We ran PBEsol on Au₅Mo [Cmmm] (remark: not the ground state) and found that its net moment is 0.30 μB/atom.
We ran PBEsol+SOC on Fe₂ErSi₂ [I4/mmm] ((001) in-plane biaxial strain of +2%, no out-of-plane cell relaxation) and found that its net moment is 0.60 μB/atom.